DFT results

DFT-r2SCAN predicts that C2Cs2Pd in P-3m1 (temperature: 300) has a phonon thermal conductivity κph in the direction where it is highest, from the Boltzmann equation with r2SCAN at 300 K of 11.43 W/(m K), a directionally averaged lattice thermal conductivity κl at 300 K for a monoisotopic composition (Peierls–Boltzmann equation, r2SCAN) of 4.64 W/(m K), a four-phonon scattering rate of heat-carrying phonons normalized to their total rate at 300 K (Boltzmann equation, r2SCAN functional) of 16.9 %, a phonon MFP at 50% of cumulative κL at 300 K from the Boltzmann transport equation with r2SCAN of 14.7 nm, a r2SCAN phonon thermal conductivity in the a direction at 300 K from Boltzmann transport theory of 1.13 W/(m K) and a κL along b at 300 K (r2SCAN, phonon BTE) of 1.13 W/(m K).
phonons alone in r2SCAN, at 300 K gives Ga2HfMg in P4/mmm an electron MFP at 300 K from r²SCAN of 14.0 nm.
Boltzmann equation in r2SCAN gives tetragonal SiS2 in I-42d (temperature: 300) a Tr(κL)/3 at 300 K from DFT (r2SCAN) and the Boltzmann transport equation of 14.50 W/(m K), a κ_lat along the lowest-conductivity axis (T = 300 K, r²SCAN) of 13.5 W/(m K), a ratio of maximum to minimum directional lattice thermal conductivity at 300 K from the Boltzmann transport equation with the r2SCAN functional of 1.23, a r2SCAN BTE mode-averaged phonon linewidth normalized by frequency at 300 K of 0.54 % and a coherence fraction κC/(κP + κC) at 300 K from r2SCAN BTE calculations of 0.86 %.
DFT-HSE06 gives ZnIn2O2F4 in P42/mnm a calculated band-gap energy of 3.12 eV.
DFT-HSE06 predicts that ClRhS in P-3m1 has a calculated band-gap energy of 1.29 eV.
ensemble Monte Carlo (on r2SCAN's valleys corrected by HSE06) gives Cd2Si3Se7S in Cm an electron drift velocity at 100 kV/cm of 0.58 10⁷ cm/s.
DFT-r2SCAN gives C3Ti2V in Immm a ρ_calc of 5.22 g cm⁻³, an energy above the lowest-energy combination of other phases of 22 meV atom⁻¹, a cohesive energy of the solid of 6.98 eV atom⁻¹ and an electronic DOS g(EF) of 0.34 per eV per atom.
r2SCAN+rVV10 predicts that the Al2CoO18Sr6Ta3 (011) surface in Immm (spin-restricted) has a surface formation energy of 1.69 J m⁻².
DFT-HSE06 predicts that TlBiPo2 in R-3m (remark: without spin-orbit coupling) has a calculated band-gap energy of 0.11 eV.
r2SCAN+rVV10 predicts that the NNbO (100) surface in Pca21 has a surface formation energy of 1.68 J m⁻².
DFT-r2SCAN gives Al2SeO6 in P-31m a shear modulus G of 191 GPa and a Young's modulus of 457 GPa.
DFT-r2SCAN predicts that Al4B4MoW3 in Imm2 has a net spin moment of 0.00 Bohr magnetons per atom.